[scattering in proportion to the density of states in r2SCAN with spin-orbit coupling] β-As2Te3 in R-3m, temperature: 600: Seebeck coefficient α (no doping, 600 K, 1/τ ∝ DOS) = -31 μV K⁻¹
[Boltzmann transport with scattering in proportion to the density of states (r2SCAN's bands fitted to HSE06's, with spin-orbit coupling)] PbTe in P63/mmc, temperature: 600, bands: hse06: Seebeck coefficient α (no doping, 600 K, 1/τ ∝ DOS) = -71 μV K⁻¹
[scattering in proportion to the density of states in r2SCAN with spin-orbit coupling] PbCsSb in Imm2, temperature: 600: Seebeck coefficient α (no doping, 600 K, 1/τ ∝ DOS) = 360 μV K⁻¹
[Boltzmann transport with scattering in proportion to the density of states (r2SCAN's bands fitted to HSE06's, with spin-orbit coupling)] TlScTe2 in R-3m, temperature: 600, bands: hse06: Seebeck coefficient α (no doping, 600 K, 1/τ ∝ DOS) = 266 μV K⁻¹
[scattering in proportion to the density of states in r2SCAN with spin-orbit coupling] ordered NiHfSe0.5S1.5 in P3m1, temperature: 600: Seebeck coefficient α (no doping, 600 K, 1/τ ∝ DOS) = 155 μV K⁻¹
[scattering in proportion to the density of states in r2SCAN with spin-orbit coupling] BiAuNa2 in Cmcm, temperature: 600: Seebeck coefficient α (no doping, 600 K, 1/τ ∝ DOS) = -134 μV K⁻¹
[scattering in proportion to the density of states in r2SCAN with spin-orbit coupling] SrCaSn in Pnma, temperature: 600: Seebeck coefficient α (no doping, 600 K, 1/τ ∝ DOS) = -424 μV K⁻¹
[scattering in proportion to the density of states in r2SCAN with spin-orbit coupling] NbCsI6 in F-43m: Seebeck coefficient α (no doping, 600 K, 1/τ ∝ DOS) = 253 μV K⁻¹, Seebeck coefficient α with DOS-proportional scattering at an n-type doping level of 10²¹ cm⁻³ and 600 K = -97 μV K⁻¹, thermoelectric power for 10²¹ holes/cm³ at 600 K assuming a relaxation time inversely proportional to the density of states = 72 μV K⁻¹
[scattering in proportion to the density of states in r2SCAN with spin-orbit coupling] GaGeTe in R-3m, temperature: 600: Seebeck coefficient α (no doping, 600 K, 1/τ ∝ DOS) = 267 μV K⁻¹
[scattering in proportion to the density of states in r2SCAN with spin-orbit coupling] SnAlTe in R-3m, temperature: 600: Seebeck coefficient α (no doping, 600 K, 1/τ ∝ DOS) = 72 μV K⁻¹
[scattering in proportion to the density of states in r2SCAN with spin-orbit coupling] TiSe3 in Pmmn, temperature: 600: Seebeck coefficient α (no doping, 600 K, 1/τ ∝ DOS) = 94 μV K⁻¹
[scattering in proportion to the density of states in r2SCAN with spin-orbit coupling] PrH3 in I4/mmm: Seebeck coefficient α (no doping, 600 K, 1/τ ∝ DOS) = -135 μV K⁻¹, thermopower at 600 K for electron doping of 10²⁰ cm⁻³ in the DOS scattering model = -149 μV K⁻¹, Seebeck coefficient at 600 K and a hole concentration of 10²⁰ cm⁻³ (scattering rate proportional to the DOS) = 203 μV K⁻¹